Within r²SCAN+rVV10, Mo(CO)6 adsorbed on a full inhibitor layer of 1-octanethiol (bound by OctSH → C8H17S* + ½ H2; 5.6 per nm²) on pristine (100) surface of TiN (in-plane cell area 1.78 nm²) is found to have a shortest distance from the molecule's O to an inhibitor's H of 2.55 Å, a height of the precursor's Mo above the undisturbed layer's top heavy atom of 4.0 Å and a net Bader charge of the adsorbed molecule of -0.02 e.